Formula & Theory & Result \\
\hline
P4/nmm AgLaOS(001)/I4/mmm Ca4Bi2O(001) stack & r²SCAN+rVV10 & interface separation energy 1.13 J m-2; minimum interfacial distance 2.76 Å; interface dipole (ID) -0.116 eV \\
Pb(111)–SrO-ended SrTiO3(001) interface & r²SCAN+rVV10 with HSE06 band edges & n-type Schottky barrier 1.10 eV \\